Computed values

[transition-state theory with Eckart tunneling on PBE0-D3(BJ)//ωB97X-D3(BJ)] gas-phase abstraction Sc(MeCp)3 + CH3 → Sc(cyclo[C(CH2)CHCHCHCH])(MeCp)2 + CH4 (remark: not checked against measurements): log10 k at 100 °C (high-pressure limit, k in cm³ molecule⁻¹ s⁻¹) = -16.0, log10 k at 200 °C (high-pressure limit, k in cm³ molecule⁻¹ s⁻¹) = -15.5, log10 k at 300 °C (high-pressure limit, k in cm³ molecule⁻¹ s⁻¹) = -15.1, log10 k at 400 °C (high-pressure limit, k in cm³ molecule⁻¹ s⁻¹) = -14.8